First-principles data

1. pristine C54 TiSi$_{2}$(001), C atom (in C3H9Si; bonded to 3 H and Si, and to Ti of the surface) of reacted SiMe3F (split into C3H9Si (on Si and Ti) and F (on Ti)), adsorbed at a surface density of 0.64 × 10¹⁴ per cm²: r2SCAN ΔSCF on r2SCAN+rVV10 geometries (remark: not checked against measurements; the thin slab distorts; the surface is metastable, as it has a lower form; other products may be lower) core-level C 1s binding-energy shift (relative to C bonded to 3 H and Si in gaseous SiMe3F, after adding the adsorbate-free surface's work function) -1.78 eV, initial-state part of the C 1s shift (relative to C bonded to 3 H and Si in gaseous SiMe3F, after adding the adsorbate-free surface's work function) 0.78 eV, final-state (screening) part of the C 1s shift (relative to C bonded to 3 H and Si in gaseous SiMe3F, after adding the adsorbate-free surface's work function) -2.56 eV
2. amorphous Ta2O5 with 4.7 OH per nm², C atom (bonded to 2 H, C and S) of intact adsorbed EtSH, coverage 0.79 per nm²: PBEsol ΔSCF on r2SCAN+rVV10 geometries (remark: not checked against measurements; one small patch, and a learned potential made the glass; the surface is metastable, as it has a lower form) carbon 1s core-level binding energy shift relative to C with 2 H, C and S neighbours in gaseous EtSH -1.14 eV
3. Ru(0001), with a quarter layer of O in hcp hollows (2×2), C atom (bonded to 3 H and Si) of intact adsorbed SiMeCl3, coverage 0.99 per nm²: RPBE ΔSCF on r2SCAN+rVV10 geometries (remark: not checked against measurements; at best metastable, as a reacted form is lower) core-level C 1s binding-energy shift (relative to C bonded to 3 H and Si in gaseous SiMeCl3, after adding the adsorbate-free surface's work function) -1.00 eV
4. α-cristobalite SiO2(101) with 4.9 single silanols per nm², C atom (bonded to 2 H, O and C; one of 4 alike) of intact adsorbed Ti(OEt)4, coverage 0.61 per nm²: HSE06 ΔSCF on r2SCAN+rVV10 geometries (remark: not checked against measurements) core-level C 1s binding-energy shift (relative to C bonded to 2 H, O and C in gaseous Ti(OEt)4) -0.39 eV
5. bare diamond(100), with symmetric dimers (2×1), C atom (in C2H5O; bonded to 3 H and C) of reacted EtOH (split into C2H5O (on C) and H (on C)), coverage 0.99 per nm²: r2SCAN ΔSCF on r2SCAN+rVV10 geometries (remark: not checked against measurements; other products may be lower) C 1s binding energy shift referenced to gas-phase ethanol (C bonded to 3 H and C) -0.36 eV, initial-state part of the C 1s shift (relative to C bonded to 3 H and C in gaseous EtOH) 0.90 eV, final-state (screening) part of the C 1s shift (relative to C bonded to 3 H and C in gaseous EtOH) -1.26 eV
6. clean Rh(111) surface, C atom (bonded to H, 2 C and Ru; C-C 1.41 to 1.43 Å, C-Ru 2.27 Å; one of 5 alike) of intact adsorbed RuCp2, adsorbed at a surface density of 1.01 × 10¹⁴ per cm²: r2SCAN ΔSCF on r2SCAN+rVV10 geometries (remark: not checked against measurements; partly dissociated, with a bond stretched by over 18%; at best metastable, as a reacted form is lower) work-function-corrected C 1s BE shift (adsorbate-free surface Φ added) relative to C bonded to H, 2 C and Ru in gas-phase Ru(C5H5)2 -0.45 eV, initial-state part of the C 1s shift (relative to C bonded to H, 2 C and Ru in gaseous RuCp2, after adding the adsorbate-free surface's work function) 1.86 eV, final-state (screening) part of the C 1s shift (relative to C bonded to H, 2 C and Ru in gaseous RuCp2, after adding the adsorbate-free surface's work function) -2.31 eV
7. HfO$_{2}$(001) (monoclinic, clean surface), C atom (bonded to H, 2 C and Ru, and to Hf of the surface; one of 2 alike) of intact adsorbed RuCp2, adsorbed at a surface density of 0.95 × 10¹⁴ per cm²: r2SCAN ΔSCF on r2SCAN+rVV10 geometries (remark: not checked against measurements; the surface is metastable, as it has a lower form; a bond of the surface opens) core-level C 1s binding-energy shift (relative to C bonded to H, 2 C and Ru in gaseous RuCp2) 0.64 eV, initial-state part of the C 1s shift (relative to C bonded to H, 2 C and Ru in gaseous RuCp2) 1.79 eV, final-state (screening) part of the C 1s shift (relative to C bonded to H, 2 C and Ru in gaseous RuCp2) -1.15 eV
8. hydroxylated wurtzite ZnO(0001), with 5.6 bridging OH per nm², C atom (in C2H6Al; bonded to 3 H and Al; C-Al 2.02 Å) of reacted AlMe3 (split into C2H6Al (on O) and CH3 (on Zn)), coverage 0.92 per nm²: PBEsol ΔSCF on r2SCAN+rVV10 geometries (remark: not checked against measurements; the slab has an unscreened polarization field; other products may be lower) C 1s binding energy shift relative to C bonded to 3 H and Al in gas-phase trimethylaluminum -2.82 eV